First-principles data

Q: What does r²SCAN give for monoclinic CaCuZnMnSe4 (Cm, monoclinic)?
A: The enthalpy of formation is -1.05 eV per atom.

Q: What does r2SCAN+U give for rhombohedral Cu2FeRh3O7 (R3m, rhombohedral)?
A: The rigidity modulus is 52 GPa and the Young's modulus is 143 GPa.

Task: estimate the r2SCAN+rVV10 result for HgZn2In4Se9 (P3m1).
Answer: rigidity modulus 16 GPa and Young's modulus 43 GPa

Task: estimate the r²SCAN result for hexagonal Sc11ZrCo7B16 (P6/mmm, hexagonal).
Answer: enthalpy of formation -0.64 eV per atom

Task: estimate the r²SCAN result for monoclinic Ti2CrSn4 (C2/m, monoclinic).
Answer: largest atom-resolved magnetic moment 3.45 μB, magnetisation μ_0M 0.00 T, Fermi-level spin polarization magnitude 0.00 % and energetic preference for ferromagnetism over the lowest-lying alternative ordering -34 meV per magnetic atom

Q: What does PBEsol+DMFT at 600 K, paramagnetic give for monoclinic NiAl3O4(OH)4 (P21, monoclinic)?
A: The maximum DMFT instantaneous local moment √⟨m_z²⟩ is 1.38 μB, the largest long-lived local moment along one axis in paramagnetic DMFT is 1.00 μB and the DMFT band gap in the paramagnetic phase is 0.3 eV.

Q: What does r2SCAN+rVV10 give for trigonal Sc4Ge2As9 (P-3m1, trigonal)?
A: The mass density is 5.38 g cm⁻³, the cohesion energy is 4.28 eV per atom and the N(E_F) is 0.235 per eV per atom.

Q: What does r2SCAN+U+rVV10 give for monoclinic CrMoF7 (C2/c, monoclinic)?
A: The net magnetic moment μ is 0.00 μB per atom.

Task: estimate the r2SCAN+rVV10 result for BiIrO3 (Cc).
Answer: net magnetic moment μ 0.00 μB per atom

Task: estimate the r²SCAN result for tetragonal CsN3 (I4/mcm, tetragonal).
Answer: mass density 3.32 g cm⁻³, energy relative to competing phases -14 meV per atom and cohesion energy 3.95 eV per atom
Experiment gives it a density of 3.5 g/cm³ (approximate).

Task: estimate the r²SCAN result for RbTiF4 (P4/nmm).
Answer: mass density 3.67 g cm⁻³, energy relative to competing phases -38 meV per atom and cohesion energy 4.99 eV per atom

Task: estimate the r2SCAN+rVV10 result for orthorhombic LaAlSiS5 (P212121, orthorhombic).
Answer: mass density 3.45 g cm⁻³, energy relative to competing phases 19 meV per atom and cohesion energy 5.01 eV per atom